DFT results

- NiCo<sub>2</sub>Fe<sub>2</sub> (110) (I4mm, No. 107), 5.2 Å thick film: PBEsol surface energy per unit area 2.82 J/m2
- Zn<sub>3</sub>Zr<sub>2</sub>Hf (110) (P4/mmm, No. 123), 11.6 Å thick film: r2SCAN DOS within ~0.2 eV of E<sub>F</sub> 0.721 states/eV per atom
- Cs2PtF4Br2 (I4/mmm): PBEsol hole conductivity effective mass (directional harmonic mean) 1.616 m_0
- Sn<sub>4</sub>PtPd<sub>2</sub> (C2/m, No. 12): MACE-MPA-0 (machine-learned potential) cell volume per atom 22.1 Å3/atom